Simulation summary

crystal	case	method	remark	result
Si-O hydrolysis step in acidic wet etching of SiO2 (modeled by the SiF3-OSiH3 cluster) with aqueous H3O⁺	associative attack at 1 molar etchant, with 2 more water molecules included explicitly	PBE0-D3(BJ)/SMD//B3LYP-D4	this method missed its lab check; probably too high, as the hydronium must stay beside the bond	Gibbs energy barrier at 25 °C (largest rise from the reactants or any minimum reached first) 66.9 kJ/mol; log10 of the Eyring rate per bond in s⁻¹ (25 °C, 1 mol/L of etchant) 1.1
aqueous-phase B–O bond breaking in the B(OH)F-OSi(OH)3 borosilicate-glass cluster model by anionic OH⁻ with N(CH3)4⁺	1 M pre-complexed etchant, +3 explicit H2O, associative route	PBE0-D3(BJ)/SMD//B3LYP-D4	this method missed its lab check	Gibbs energy barrier at 25 °C (largest rise from the reactants or any minimum reached first) 59.6 kJ/mol; log10 of the Eyring rate per bond in s⁻¹ (25 °C, 1 mol/L of preassociated etchant) 2.4
SiH2-Si + NH2O⁻ reaction in water (Si–Si cleavage, (100)-like edge of the H-capped Si10 cage)	associative attack at 1 molar etchant, with 3 more water molecules included explicitly	ωB97M-V/SMD//B3LYP-D4	this method missed its lab check	Gibbs energy barrier at 25 °C (largest rise from the reactants or any minimum reached first) 49.9 kJ/mol; log10 of the Eyring rate per bond in s⁻¹ (25 °C, 1 mol/L of etchant) 4.1; log10 of the second-order Eyring rate constant per bond in L mol⁻¹ s⁻¹ (25 °C, dilute limit) 4.1
reaction of HF with InCl2(H2O)–OIn(OH)2(H2O) (model compound for In2O3) that cleaves the In–O linkage in aqueous solution	pathway with the entering group first bound to the metal, at 1 M etchant with 3 more explicit waters	ωB97M-V/C-PCM//B3LYP-D4	this method missed its lab check; the metal has fewer neighbors than in many solids, so may react far more easily than its film; the metal may hold too few waters; ωB97M-V's barriers on metals are below measured ones; forms with a further bridge, which can be much lower, were left out	Gibbs energy barrier at 25 °C (largest rise from the reactants or any minimum reached first) 39.9 kJ/mol; log10 of the Eyring rate per bond in s⁻¹ (25 °C, 1 mol/L of etchant) 5.8
the aqueous cleavage of the Cd-S bond of Cd(OH)(H2O)2-SH (a cluster model of CdS) by OH⁻	3 further explicit waters, etchant at 1 mol/L, hydrolysis	ωB97M-V/SMD//B3LYP-D4	this method missed its lab check; the metal has fewer neighbors than in many solids, so may react far more easily than its film; the metal may hold too few waters; ωB97M-V's barriers on metals are below measured ones	Gibbs energy barrier at 25 °C (largest rise from the reactants or any minimum reached first) 60.8 kJ/mol; log10 of the Eyring rate per bond in s⁻¹ (25 °C, 1 mol/L of etchant) 2.1
the aqueous oxidation of the Si-Ge bond of SiH(GeH3)(OH)-GeH3 (a cluster model of SiGe) by ClO⁻	3 further explicit waters, etchant at 1 mol/L, an alternative to the lowest path found, multistep oxidation	ωB97M-V/SMD//B3LYP-D4	this method missed its lab check; only the oxidant's O transfer was searched, and its Cl transfer may be much faster; ωB97M-V's barriers for Ge and SiGe are far above those from measured etch rates	Gibbs energy barrier at 25 °C (largest rise from the reactants or any minimum reached first) 44.5 kJ/mol
H3PO4-facilitated splitting of the Si–N linkage of SiF3-NHSiF3 (a molecular model of silicon nitride) by water in aqueous media	associative attack at 1 molar etchant, with 3 more water molecules included explicitly	LC-ωPBE-D3(BJ)/SMD//B3LYP-D4	this method missed its lab check; ωB97M-V's Si-N barriers are far below those from measured etch rates	Gibbs energy barrier at 25 °C (largest rise from the reactants or any minimum reached first) 44.4 kJ/mol; log10 of the Eyring rate per bond in s⁻¹ (25 °C, 1 mol/L of etchant) 5.0
F⁻-induced Si–O bond scission in the SiO2 model cluster SiF3-OSiH3 in water	associative alternative to the lowest reaction path identified, at 1 M etchant with 4 more explicit waters	LC-ωPBE-D3(BJ)/SMD//B3LYP-D4	this method missed its lab check; rough, as a constrained structure stands in for a saddle	Gibbs energy barrier at 25 °C (largest rise from the reactants or any minimum reached first) 34.9 kJ/mol
cleavage by aqueous H3PO4 of the Nb–N bond in a NbO(OH)2-NHNbO(OH)2 cluster modeling the oxidized surface of niobium nitride	pathway with the entering group first bound to the metal, at 1 M etchant with 3 more explicit waters	PBE0-D3(BJ)/SMD//B3LYP-D4	this method missed its lab check; the metal has fewer neighbors than in many solids, so may react far more easily than its film; the metal may hold too few waters; ωB97M-V's barriers on metals are below measured ones; forms with a further bridge, which can be much lower, were left out	Gibbs energy barrier at 25 °C (largest rise from the reactants or any minimum reached first) 37.4 kJ/mol; log10 of the Eyring rate per bond in s⁻¹ (25 °C, 1 mol/L of etchant) 6.2
attack of aqueous HF2⁻, accompanied by NH4⁺, that breaks the Ge–Ge bond of the Ge cluster model GeH(OH)2-GeH3	1 M pre-complexed etchant, +3 explicit H2O, associative route	ωB97M-V/SMD//B3LYP-D4	this method missed its lab check; ωB97M-V's barriers for Ge and SiGe are far above those from measured etch rates	Gibbs energy barrier at 25 °C (largest rise from the reactants or any minimum reached first) 132.7 kJ/mol; log10 of the Eyring rate per bond in s⁻¹ (25 °C, 1 mol/L of preassociated etchant) -10.5
Ga-As scission by HOAc (aqueous, GaAs modeled as the cluster Ga(OH)2(H2O)-AsH2)	pathway with the entering group first bound to the metal, at 1 M etchant with 3 more explicit waters	PBE0-D3(BJ)/SMD//B3LYP-D4	this method missed its lab check; the metal has fewer neighbors than in many solids, so may react far more easily than its film; the metal may hold too few waters; ωB97M-V's barriers on metals are below measured ones	Gibbs energy barrier at 25 °C (largest rise from the reactants or any minimum reached first) 64.7 kJ/mol; log10 of the Eyring rate per bond in s⁻¹ (25 °C, 1 mol/L of etchant) 1.5
the aqueous cleavage of the Sc-O bond of Sc(OH)2(H2O)-OSc(OH)2(H2O) (a cluster model of Sc2O3) by HF2⁻	3 further explicit waters, etchant at 1 mol/L, a path on which the metal first binds the new group	r²SCAN-D4/SMD//B3LYP-D4	this method missed its lab check; the metal has fewer neighbors than in many solids, so may react far more easily than its film; the metal may hold too few waters; ωB97M-V's barriers on metals are below measured ones; forms with a further bridge, which can be much lower, were left out	Gibbs energy barrier at 25 °C (largest rise from the reactants or any minimum reached first) 50.7 kJ/mol; log10 of the Eyring rate per bond in s⁻¹ (25 °C, 1 mol/L of etchant) 3.9
oxidative attack of H2O2 on the Ge–Si bond of the GeH2(SiH3)–SiH3 cluster model of SiGe in water	extra explicit H2O: 6, etchant: 1 mol/L, reaction type: multistep oxidation	ωB97M-V/SMD//B3LYP-D4	this method missed its lab check; a lower path may exist; ωB97M-V's barriers for Ge and SiGe are far above those from measured etch rates	Gibbs energy barrier at 25 °C (largest rise from the reactants or any minimum reached first) 124.8 kJ/mol; log10 of the Eyring rate per bond in s⁻¹ (25 °C, 1 mol/L of etchant) -9.1; log10 of the second-order Eyring rate constant per bond in L mol⁻¹ s⁻¹ (25 °C, dilute limit) -9.1
aqueous cleavage of the Si-O bond of SiH-O at a corner of the cage Si4O6, whose other corners bear H (a cluster model of hydrogen silsesquioxane) by F⁻	associative attack at 1 molar etchant, with 3 more water molecules included explicitly	r²SCAN-D4/SMD//B3LYP-D4	this method missed its lab check; rough, as its top isn't a saddle	Gibbs energy barrier at 25 °C (largest rise from the reactants or any minimum reached first) 36.1 kJ/mol; log10 of the Eyring rate per bond in s⁻¹ (25 °C, 1 mol/L of etchant) 6.5
aqueous cleavage of the Si-N bond of SiF3-N(SiH3)2 (a cluster model of silicon nitride) by H2O2 with its O-O bond intact	with 3 extra explicit solvent waters and 1 molar etchant, a second alternative (associative) to the lowest-lying pathway found	ωB97M-V/SMD//B3LYP-D4	this method missed its lab check; ωB97M-V's Si-N barriers are far below those from measured etch rates	Gibbs energy barrier at 25 °C (largest rise from the reactants or any minimum reached first) 55.0 kJ/mol
water-induced splitting of the Si–N linkage of Si(NH2)3-NH2 (a molecular model of silicon nitride) in aqueous media	no additional explicit waters, 1 M etchant, associative pathway	PBE0-D3(BJ)/SMD//B3LYP-D4	this method missed its lab check; ωB97M-V's Si-N barriers are far below those from measured etch rates	Gibbs energy barrier at 25 °C (largest rise from the reactants or any minimum reached first) 97.4 kJ/mol; log10 of the Eyring rate per bond in s⁻¹ (25 °C, in pure water) -4.3
reaction of HCl with Sc(OH)2(H2O)–OSc(OH)2(H2O) (model compound for Sc2O3) that cleaves the Sc–O linkage in aqueous solution	with 3 extra waters treated explicitly, 1 mol L⁻¹ preassembled etchant, metal first coordinates the incoming group	LC-ωPBE-D3(BJ)/SMD//B3LYP-D4	this method missed its lab check; the metal has fewer neighbors than in many solids, so may react far more easily than its film; the metal may hold too few waters; ωB97M-V's barriers on metals are below measured ones; forms with a further bridge, which can be much lower, were left out	Gibbs energy barrier at 25 °C (largest rise from the reactants or any minimum reached first) 43.4 kJ/mol; log10 of the Eyring rate per bond in s⁻¹ (25 °C, 1 mol/L of preassociated etchant) 5.2
Sc-N bond-breaking step in wet etching of ScN (modeled by the ScF2(H2O)-NHSc(OH)2(H2O) cluster) by liquid water	extra explicit H2O: 3, medium: pure water, reaction: hydrolysis	PBE0-D3(BJ)/SMD//B3LYP-D4	this method missed its lab check; the metal has fewer neighbors than in many solids, so may react far more easily than its film; the metal may hold too few waters; ωB97M-V's barriers on metals are below measured ones; forms with a further bridge, which can be much lower, were left out	Gibbs energy barrier at 25 °C (largest rise from the reactants or any minimum reached first) 46.8 kJ/mol; log10 of the Eyring rate per bond in s⁻¹ (25 °C, in pure water) 4.6
the aqueous cleavage of the In-As bond of In(OH)2(H2O)-AsH2 (a cluster model of InAs) by water	4 further explicit waters, in pure water, hydrolysis	LC-ωPBE-D3(BJ)/SMD//B3LYP-D4	this method missed its lab check; the metal has fewer neighbors than in many solids, so may react far more easily than its film; the metal may hold too few waters; ωB97M-V's barriers on metals are below measured ones	Gibbs energy barrier at 25 °C (largest rise from the reactants or any minimum reached first) 83.4 kJ/mol; log10 of the Eyring rate per bond in s⁻¹ (25 °C, in pure water) -1.8
HF2⁻-mediated Si–O bond scission in aqueous SiH(CH3)2-OSiH3 (a molecular model of a silylated oxide or low-dielectric-constant film)	associative attack at 1 molar etchant, with 3 more water molecules included explicitly	ωB97M-V/SMD//B3LYP-D4	this method missed its lab check	Gibbs energy barrier at 25 °C (largest rise from the reactants or any minimum reached first) 77.6 kJ/mol; log10 of the Eyring rate per bond in s⁻¹ (25 °C, 1 mol/L of etchant) -0.8; log10 of the second-order Eyring rate constant per bond in L mol⁻¹ s⁻¹ (25 °C, dilute limit) -0.8
Y-O hydrolysis step in acidic wet etching of Y2O3 (modeled by the Y(OH)2(H2O)-OY(OH)2(H2O) cluster) with aqueous H3O⁺	microsolvated by 3 additional H2O, c(etchant) = 1 mol/L, bond hydrolysis	r²SCAN-D4/SMD//B3LYP-D4	this method missed its lab check; the metal has fewer neighbors than in many solids, so may react far more easily than its film; the metal may hold too few waters; ωB97M-V's barriers on metals are below measured ones; forms with a further bridge, which can be much lower, were left out	Gibbs energy barrier at 25 °C (largest rise from the reactants or any minimum reached first) 34.7 kJ/mol; log10 of the Eyring rate per bond in s⁻¹ (25 °C, 1 mol/L of etchant) 6.7
aqueous oxidation of the Si-B bond of SiH2(OH)-BH3⁻ (a cluster model of boron-doped silicon) by ClO⁻	concerted oxidation with 3 additional explicit waters, etchant concentration 1 mol L⁻¹	r²SCAN-D4/SMD//B3LYP-D4	this method missed its lab check; continuum solvation is poor at so high a charge; only the oxidant's O transfer was searched, and its Cl transfer may be much faster	Gibbs energy barrier at 25 °C (largest rise from the reactants or any minimum reached first) 53.0 kJ/mol; log10 of the Eyring rate per bond in s⁻¹ (25 °C, 1 mol/L of etchant) 3.5
the aqueous oxidation of the Ga-P bond of Ga(OH)2(H2O)-PH2 (a cluster model of GaP) by H2O2	3 further explicit waters, etchant at 1 mol/L, multistep oxidation	ωB97M-V/SMD//B3LYP-D4	this method missed its lab check; probably too high, as this functional overestimates saddles with a long O-O bond; the metal has fewer neighbors than in many solids, so may react far more easily than its film; the metal may hold too few waters; ωB97M-V's barriers on metals are below measured ones	Gibbs energy barrier at 25 °C (largest rise from the reactants or any minimum reached first) 101.6 kJ/mol; log10 of the Eyring rate per bond in s⁻¹ (25 °C, 1 mol/L of etchant) -5.0
Ge-H bond cleavage of cluster GeH2(SiH3)-H (SiGe model) by OH⁻(aq) with N(CH3)4⁺(aq)	extra explicit H2O: 3, etchant: 1 mol/L, preassociated, pathway: direct, no adduct	PBE0-D3(BJ)/SMD//B3LYP-D4	this method missed its lab check; rough, as its top isn't a saddle; ωB97M-V's barriers for Ge and SiGe are far above those from measured etch rates	Gibbs energy barrier at 25 °C (largest rise from the reactants or any minimum reached first) 118.7 kJ/mol; log10 of the Eyring rate per bond in s⁻¹ (25 °C, 1 mol/L of preassociated etchant) -8.0